1. Co₂Ni₂InSnSb₂ in Pmm2: AM05 (remark: doubtful: it includes the strain energy of another functional's geometry) mixing enthalpy with respect to Pmma CoNiInSb and Pmma CoNiSnSb -5.484 meV/atom